First-principles data

With optB86b-vdW on r²SCAN geometries, we obtain for interstitial Co in TaN (P-6m2) (remark: not checked against measurements) a heat of solution of Co from bulk cobalt of 6.33 eV.
Calculations on a lone gold (Au) atom on free-standing pristine monolayer 1H-WSe2, lattice stretched 4% in both in-plane directions with HSE06+rVV10 on r²SCAN+rVV10 geometries (remark: the same calculation in r2SCAN+rVV10 missed its lab check) yield a binding strength at the deepest site, measured from the isolated atom (positive if bound) of 0.83 eV and an ETS (through-sheet penetration, free atom = 0) of 1.17 eV.